DFT results

When monoclinic sodium trifluoroberyllate (Cc) is calculated with r²SCAN+rVV10, the static dielectric constant is 4.6.